Calculated properties

gas-phase reaction AlMe2Cl(PMe3) → AlMe2Cl + PMe3
functional: a collision-limit estimate on CCSD(T)//PBE0-D3(BJ)
remark: not checked against measurements
upper bound on log10(k∞/s⁻¹) at 200 °C: 7.2
upper bound on log10(k∞/s⁻¹) at 300 °C: 9.1
upper bound on log10(k∞/s⁻¹) at 400 °C: 10.4

gas-phase reaction Sn(OEt)2 → Sn(OEt) + OEt
functional: a collision-limit estimate on ωB97M(2)//PBE0-D3(BJ)
remark: not checked against measurements
upper bound on log10(k∞/s⁻¹) at 200 °C: -18.7
upper bound on log10(k∞/s⁻¹) at 300 °C: -11.9
upper bound on log10(k∞/s⁻¹) at 400 °C: -7.2

gas-phase reaction YCp2(NHtBu) → YCp2 + NHtBu
functional: a collision-limit estimate on ωB97M-V//PBE0-D3(BJ)
remark: not checked against measurements
upper bound on log10(k∞/s⁻¹) at 200 °C: -23.1
upper bound on log10(k∞/s⁻¹) at 300 °C: -15.5
upper bound on log10(k∞/s⁻¹) at 400 °C: -10.2

gas-phase reaction Se(iBu)Cl → SeCl + iBu
functional: a collision-limit estimate on ωB97M(2)//PBE0-D3(BJ)
remark: not checked against measurements
upper bound on log10(k∞/s⁻¹) at 200 °C: -10.8
upper bound on log10(k∞/s⁻¹) at 300 °C: -5.6
upper bound on log10(k∞/s⁻¹) at 400 °C: -1.9

the gas-phase reaction SiH2(NMe2)2 → SiH2(NMe2) + NMe2
functional: a collision-limit estimate on PBE0-D3(BJ)
remark: not checked against measurements
upper bound on log10(k∞/s⁻¹) at 200 °C: -20.2
upper bound on log10(k∞/s⁻¹) at 300 °C: -13.1
upper bound on log10(k∞/s⁻¹) at 400 °C: -8.2

gas-phase reaction InHEt2 → InEt2 + H
functional: a collision-limit estimate on ωB97M(2)//PBE0-D3(BJ)
remark: not checked against measurements
upper bound on log10(k∞/s⁻¹) at 200 °C: -16.0
upper bound on log10(k∞/s⁻¹) at 300 °C: -10.3
upper bound on log10(k∞/s⁻¹) at 400 °C: -6.3

gas-phase reaction HfCl4 → HfCl3 + Cl
functional: a collision-limit estimate on CCSD(T)//PBE0-D3(BJ)
remark: not checked against measurements
upper bound on log10(k∞/s⁻¹) at 200 °C: -38.0
upper bound on log10(k∞/s⁻¹) at 300 °C: -28.4
upper bound on log10(k∞/s⁻¹) at 400 °C: -21.6

gas-phase reaction [AlMe2(NEtMe)]2 → 2 AlMe2(NEtMe)
functional: a collision-limit estimate on PBE0-D3(BJ)
remark: not checked against measurements
upper bound on log10(k∞/s⁻¹) at 200 °C: -3.6
upper bound on log10(k∞/s⁻¹) at 300 °C: 0.7
upper bound on log10(k∞/s⁻¹) at 400 °C: 3.6

gas-phase reaction Sn(iPr)4 → Sn(iPr)3 + iPr
functional: a collision-limit estimate on ωB97M-V//PBE0-D3(BJ)
remark: not checked against measurements
upper bound on log10(k∞/s⁻¹) at 200 °C: -7.6
upper bound on log10(k∞/s⁻¹) at 300 °C: -2.7
upper bound on log10(k∞/s⁻¹) at 400 °C: 0.8

gas-phase reaction [CuI]2 → 2 CuI
functional: a collision-limit estimate on r2SCAN-D4//PBE0-D3(BJ)
remark: not checked against measurements
upper bound on log10(k∞/s⁻¹) at 200 °C: -10.3
upper bound on log10(k∞/s⁻¹) at 300 °C: -5.6
upper bound on log10(k∞/s⁻¹) at 400 °C: -2.2

gas-phase reaction Ni(vtms)(CO)3 → Ni(CO)3 + SiMe3(vinyl), vtms: vinyltrimethylsilane
functional: a collision-limit estimate on CCSD(T)//PBE0-D3(BJ)
remark: not checked against measurements
upper bound on log10(k∞/s⁻¹) at 200 °C: 8.3
upper bound on log10(k∞/s⁻¹) at 300 °C: 10.2
upper bound on log10(k∞/s⁻¹) at 400 °C: 11.6

gas-phase reaction ZnMe(NEt2) → ZnMe + NEt2
functional: a collision-limit estimate on ωB97M(2)//PBE0-D3(BJ)
remark: not checked against measurements
upper bound on log10(k∞/s⁻¹) at 200 °C: -15.6
upper bound on log10(k∞/s⁻¹) at 300 °C: -9.6
upper bound on log10(k∞/s⁻¹) at 400 °C: -5.4

gas-phase reaction RuF6 → RuF5 + F
functional: a collision-limit estimate on ωB97M(2)//PBE0-D3(BJ)
remark: not checked against measurements
upper bound on log10(k∞/s⁻¹) at 200 °C: -3.3
upper bound on log10(k∞/s⁻¹) at 300 °C: 0.3
upper bound on log10(k∞/s⁻¹) at 400 °C: 2.8

gas-phase reaction BMe2(SiH3) → BMe2 + SiH3
functional: a collision-limit estimate on ωB97M-V//PBE0-D3(BJ)
remark: not checked against measurements
upper bound on log10(k∞/s⁻¹) at 200 °C: -21.4
upper bound on log10(k∞/s⁻¹) at 300 °C: -14.6
upper bound on log10(k∞/s⁻¹) at 400 °C: -9.8

gas-phase reaction WF5Cl → WF5 + Cl
functional: a collision-limit estimate on CCSD(T)//PBE0-D3(BJ)
remark: not checked against measurements
upper bound on log10(k∞/s⁻¹) at 200 °C: -16.6
upper bound on log10(k∞/s⁻¹) at 300 °C: -10.6
upper bound on log10(k∞/s⁻¹) at 400 °C: -6.4

the gas-phase reaction AsF2 → AsF + F
functional: a collision-limit estimate on CCSD(T)//PBE0-D3(BJ)
remark: not checked against measurements
upper bound on log10(k∞/s⁻¹) at 200 °C: -31.7
upper bound on log10(k∞/s⁻¹) at 300 °C: -23.3
upper bound on log10(k∞/s⁻¹) at 400 °C: -17.5

gas-phase reaction AuBr → Au + Br
functional: a collision-limit estimate on CCSD(T)//PBE0-D3(BJ)
remark: not checked against measurements
upper bound on log10(k∞/s⁻¹) at 200 °C: -13.2
upper bound on log10(k∞/s⁻¹) at 300 °C: -8.4
upper bound on log10(k∞/s⁻¹) at 400 °C: -5.0

the gas-phase reaction Ir(C5Me5)(cod) → Ir(C5Me5) + cod, cod: 1,5-cyclooctadiene
functional: a collision-limit estimate on r2SCAN-D4//PBE0-D3(BJ)
remark: not checked against measurements
upper bound on log10(k∞/s⁻¹) at 200 °C: -30.9
upper bound on log10(k∞/s⁻¹) at 300 °C: -21.7
upper bound on log10(k∞/s⁻¹) at 400 °C: -15.2

gas-phase reaction SnCl3(OSiH3) → SnCl2(OSiH3) + Cl
functional: a collision-limit estimate on ωB97M-V//PBE0-D3(BJ)
remark: not checked against measurements
upper bound on log10(k∞/s⁻¹) at 200 °C: -21.8
upper bound on log10(k∞/s⁻¹) at 300 °C: -15.0
upper bound on log10(k∞/s⁻¹) at 400 °C: -10.2

gas-phase reaction WBr5 → WBr4 + Br
functional: a collision-limit estimate on ωB97M-V//PBE0-D3(BJ)
remark: not checked against measurements; spin-orbit coupling is treated only roughly
upper bound on log10(k∞/s⁻¹) at 200 °C: -2.3
upper bound on log10(k∞/s⁻¹) at 300 °C: 1.0
upper bound on log10(k∞/s⁻¹) at 400 °C: 3.2

gas-phase reaction GeH3(NH2) → GeH2(NH2) + H
functional: a collision-limit estimate on r2SCAN-D4//PBE0-D3(BJ)
remark: not checked against measurements
upper bound on log10(k∞/s⁻¹) at 200 °C: -19.1
upper bound on log10(k∞/s⁻¹) at 300 °C: -12.9
upper bound on log10(k∞/s⁻¹) at 400 °C: -8.5

the gas-phase reaction Ga(NEt2) → Ga + NEt2
functional: a collision-limit estimate on r2SCAN-D4//PBE0-D3(BJ)
remark: not checked against measurements
upper bound on log10(k∞/s⁻¹) at 200 °C: -14.9
upper bound on log10(k∞/s⁻¹) at 300 °C: -9.4
upper bound on log10(k∞/s⁻¹) at 400 °C: -5.5

the gas-phase reaction AlMe2(NCO) → AlMe2 + NCO
functional: a collision-limit estimate on ωB97M-V//PBE0-D3(BJ)
remark: not checked against measurements
upper bound on log10(k∞/s⁻¹) at 200 °C: -40.8
upper bound on log10(k∞/s⁻¹) at 300 °C: -30.5
upper bound on log10(k∞/s⁻¹) at 400 °C: -23.2

gas-phase reaction [Zr(NHMe)4]2 → 2 Zr(NHMe)4
functional: a collision-limit estimate on r2SCAN-D4//PBE0-D3(BJ)
remark: not checked against measurements
upper bound on log10(k∞/s⁻¹) at 200 °C: 6.7
upper bound on log10(k∞/s⁻¹) at 300 °C: 9.3
upper bound on log10(k∞/s⁻¹) at 400 °C: 11.2

gas-phase reaction TaCl4I → TaCl4 + I
functional: a collision-limit estimate on ωB97M(2)//PBE0-D3(BJ)
remark: not checked against measurements
upper bound on log10(k∞/s⁻¹) at 200 °C: -6.4
upper bound on log10(k∞/s⁻¹) at 300 °C: -2.4
upper bound on log10(k∞/s⁻¹) at 400 °C: 0.4

gas-phase reaction La(dmap)3 → La(dmap)2 + dmap, dmap: 1-dimethylamino-2-propoxo
functional: a collision-limit estimate on ωB97M(2)//PBE0-D3(BJ)
remark: not checked against measurements; the functionals disagree widely
upper bound on log10(k∞/s⁻¹) at 200 °C: -36.4
upper bound on log10(k∞/s⁻¹) at 300 °C: -26.4
upper bound on log10(k∞/s⁻¹) at 400 °C: -19.3

gas-phase reaction SnF4(py) → SnF4 + pyridine, py: pyridine
functional: a collision-limit estimate on CCSD(T)//PBE0-D3(BJ)
remark: not checked against measurements
upper bound on log10(k∞/s⁻¹) at 200 °C: 4.0
upper bound on log10(k∞/s⁻¹) at 300 °C: 6.5
upper bound on log10(k∞/s⁻¹) at 400 °C: 8.2

gas-phase reaction AsCl2(OMe) → AsCl2 + OMe
functional: a collision-limit estimate on CCSD(T)//PBE0-D3(BJ)
remark: not checked against measurements
upper bound on log10(k∞/s⁻¹) at 200 °C: -15.6
upper bound on log10(k∞/s⁻¹) at 300 °C: -9.6
upper bound on log10(k∞/s⁻¹) at 400 °C: -5.4

gas-phase reaction [WCl5]2 → 2 WCl5
functional: a collision-limit estimate on r2SCAN-D4//PBE0-D3(BJ)
remark: not checked against measurements; a ground state's spin is unsure; spin-orbit coupling is treated only roughly; at the collision or kT/h limit
upper bound on log10(k∞/s⁻¹) at 300 °C: 13.1
upper bound on log10(k∞/s⁻¹) at 400 °C: 13.1

gas-phase reaction In(iBu)Cl2 → InCl2 + iBu
functional: a collision-limit estimate on ωB97M(2)//PBE0-D3(BJ)
remark: not checked against measurements
upper bound on log10(k∞/s⁻¹) at 200 °C: -9.1
upper bound on log10(k∞/s⁻¹) at 300 °C: -4.0
upper bound on log10(k∞/s⁻¹) at 400 °C: -0.4

gas-phase reaction Ti(NHtBu)4 → Ti(NHtBu)3 + NHtBu
functional: a collision-limit estimate on r2SCAN-D4//PBE0-D3(BJ)
remark: not checked against measurements
upper bound on log10(k∞/s⁻¹) at 200 °C: -15.8
upper bound on log10(k∞/s⁻¹) at 300 °C: -9.4
upper bound on log10(k∞/s⁻¹) at 400 °C: -4.9

gas-phase reaction CoF → Co + F
functional: a collision-limit estimate on ωB97M-V//PBE0-D3(BJ)
remark: not checked against measurements; unsure, as CCSD(T) disagrees; spin-contaminated
upper bound on log10(k∞/s⁻¹) at 200 °C: -30.4
upper bound on log10(k∞/s⁻¹) at 300 °C: -22.4
upper bound on log10(k∞/s⁻¹) at 400 °C: -16.7